Computed values

Q: What does GGA-PBEsol give for a (110)-cut slab of Ti$_5$In$_4$ (~7 Å thick, outermost In replaced by Sn)?
A: The mean distance to the nearest neighbour is 2.855 Å, the height between the outermost atoms is 5.305 Å and the distance from a replaced site to the nearest atom of the rest of the film is 2.923 Å.

Q: What does GGA-PBEsol give for CeIr$_2$Ge$_2$ (100) [P4/nmm, No. 129] (8.4 Å slab)?
A: The mean distance to the nearest neighbour is 2.558 Å, the distance between the film's outermost nuclei is 6.799 Å and the shortest distance between two atoms is 2.431 Å.

Q: What does r²SCAN give for Mg$_3$La$_4$Y (110) [P4/mmm, No. 123] (10.9 Å slab)?
A: The mean distance to the nearest neighbour is 3.384 Å, the distance between the film's outermost nuclei is 8.507 Å and the shortest distance between two atoms is 3.329 Å.

Task: estimate the GGA-PBEsol result for the (001) surface of CrRu2 [C2/m] (6.0 Å film).
Answer: mean distance to the nearest neighbour 2.503 Å, distance between the film's outermost nuclei 4.315 Å and shortest distance between two atoms 2.484 Å

Q: What does GGA-PBEsol give for a (010)-cut slab of TiNi$_5$ (~10 Å thick, outermost Ni replaced by Cu)?
A: The mean distance to the nearest neighbour is 2.469 Å, the height between the outermost atoms is 8.993 Å and the distance from a replaced site to the nearest atom of the rest of the film is 2.574 Å.

Task: estimate the r²SCAN result for the (110) surface of Fr4HfTe4 [I-42m] (5.5 Å film).
Answer: mean distance to the nearest neighbour 3.245 Å, distance between the film's outermost nuclei 4.691 Å and shortest distance between two atoms 2.719 Å

Task: estimate the r²SCAN result for the (001) surface of Ba2P [Fd-3m] (16.4 Å film).
Answer: mean distance to the nearest neighbour 3.156 Å, distance between the film's outermost nuclei 13.61 Å and shortest distance between two atoms 3.094 Å

Q: What does r2SCAN+D3(BJ) give for a two-dimensional (2D) nanosheet of NbPdTe$_2$ [P2$_1$/c, No. 14] (N = 2 layers)?
A: The mean distance to the nearest neighbour is 2.689 Å, the height between the outermost atoms is 12.10 Å and the mean spacing of the layers is 7.313 Å.

Task: estimate the GGA-PBEsol result for a (100) film of NbPt3 (about 9 Å thick, with Pd for the outermost Pt).
Answer: mean distance to the nearest neighbour 2.672 Å, height between the outermost atoms 6.854 Å and distance from a replaced site to the nearest atom of the rest of the film 2.713 Å

Q: What does r²SCAN give for ScGe$_2$ (001) [Cmcm, No. 63] (7.6 Å slab)?
A: The mean distance to the nearest neighbour is 2.611 Å, the distance between the film's outermost nuclei is 5.942 Å and the shortest distance between two atoms is 2.482 Å.

Q: What does r²SCAN give for MgIn$_3$Sn$_2$ (010) [Cmmm, No. 65] (21.4 Å slab)?
A: The mean distance to the nearest neighbour is 3.176 Å, the distance between the film's outermost nuclei is 19.00 Å and the shortest distance between two atoms is 3.071 Å.

Task: estimate the r²SCAN result for La$_2$WMoC$_3$ (010) [Cm, No. 8] (8.5 Å slab).
Answer: mean distance to the nearest neighbour 2.162 Å, distance between the film's outermost nuclei 7.058 Å and shortest distance between two atoms 1.982 Å

Task: estimate the GGA-PBEsol result for a (110)-cut slab of HgSb$_2$ (~10 Å thick, outermost Sb replaced by As).
Answer: mean distance to the nearest neighbour 2.707 Å, height between the outermost atoms 7.934 Å and distance from a replaced site to the nearest atom of the rest of the film 2.648 Å

Task: estimate the r²SCAN result for Y$_6$CSe$_5$ (010) [C2/m, No. 12] (11.9 Å slab).
Answer: mean distance to the nearest neighbour 2.649 Å, distance between the film's outermost nuclei 10.26 Å and shortest distance between two atoms 2.402 Å

Q: What does HSE06 give for NbAsO$_5$ (100) [P4/n, No. 85] (16.5 Å slab)?
A: The mean distance to the nearest neighbour is 1.693 Å, the distance between the film's outermost nuclei is 16.22 Å and the shortest distance between two atoms is 1.599 Å.

Q: What does HSE06 give for BaSrPtO$_3$ (100) [C2/m, No. 12] (6.5 Å slab)?
A: The mean distance to the nearest neighbour is 2.238 Å, the distance between the film's outermost nuclei is 4.114 Å and the shortest distance between two atoms is 2.015 Å.